DFT results

[GGA-PBEsol] CaFe2Si4O12 [C2], substitutional N impurity at the O site (NO) (site 5 of 6), substitution level 1/24 (remark: not the ground state): substitution energy E_sub = 4.00 eV
[GGA-PBEsol] In2Ga2AlP5 [Cm], Hf substituting for In (site 1 of 2), 1 in 6: substitution energy E_sub = 0.05 eV
[GGA-PBE] fluorite-type NbH2 [Fm-3m], C substituting for H, 1 in 16: substitution energy E_sub = 1.81 eV
[LAK] HfZr3N4 [Pm-3m], substitutional O impurity at the N site (ON) (next to 6 Zr), substitution level 1/32 (remark: doubtful: it includes the strain energy of another functional's geometry): substitution energy E_sub = -1.68 eV
[PET-OMAD-S (machine-learned potential)] InAlPAs [Pmm2], substitutional Se impurity at the P site (SeP), substitution level 1/8: substitution energy E_sub = -0.41 eV
[PET-OMAD-S (machine-learned potential)] ZnGeCSe [R3m], substitutional Br impurity at the Se site (BrSe), substitution level 1/7: substitution energy E_sub = -0.04 eV
[rev-vdW-DF2] C15 CsBi2, substitutional Cd impurity at the Bi site (CdBi), substitution level 1/16 (remark: doubtful: it includes the strain energy of another functional's geometry): substitution energy E_sub = 0.56 eV
[MACE-MPA-0 (machine-learned potential)] alpha-Ti [P63/mmc], V substituting for Ti, 1 in 36: substitution energy E_sub = 0.53 eV
[GGA-PBE] TlInP2S7 [C2], substitutional As impurity at the P site (AsP), substitution level 1/6: substitution energy E_sub = 1.05 eV
[GGA-PBEsol] Co [Fm-3m], Sn substituting for Co, 1 in 27 (remark: doubtful): substitution energy E_sub = 0.37 eV
[GGA-PBEsol] SnGe3 [R3m], substitutional In impurity at the Ge site (InGe) (next to 1 Ge and 3 Sn), substitution level 1/21 (remark: doubtful: it includes the strain energy of another functional's geometry): substitution energy E_sub = 0.76 eV
[r²SCAN] NbWAlC [P6_3mc], substitutional Cd impurity at the Al site (CdAl), substitution level 1/8: substitution energy E_sub = 1.09 eV